Simulation summary

According to r²SCAN+U, manganese(III) sulfate (Mn2(SO4)3) in R-3, No. 148 has an average on-site force constant of Mn of 286 N/m, an average on-site force constant of S of 1162 N/m and an average on-site force constant of O of 362 N/m.
At the r²SCAN+rVV10 level, BiAs3S6 in P21/m, No. 11 (remark: has imaginary modes) shows a largest imaginary phonon frequency of -53 cm⁻¹, an ω_max of 379 cm⁻¹ and a frequency of the uppermost LO branch as q → 0 of 378 cm⁻¹.
According to r²SCAN, CuZn2GaS4 in I-42m, No. 121 (temperature: 300 K) has an ω at 50% κ_ph accumulation (100 nm grains) of 61 cm⁻¹ and an ω at 90% κ_ph accumulation (100 nm grains) of 133 cm⁻¹.
At the r²SCAN level, K2CdP2O7 in C2/c shows a root-mean-square displacement of phosphorus atoms along a at 298 K of 0.084 Å, an rms displacement of P along the b axis at 298 K of 0.083 Å, an rms displacement of P along c at 298 K of 0.085 Å, a root-mean-square displacement of oxygen atoms along a at 298 K of 0.120 Å, an rms displacement of O along the b axis at 298 K of 0.110 Å and an rms displacement of O along c at 298 K of 0.117 Å.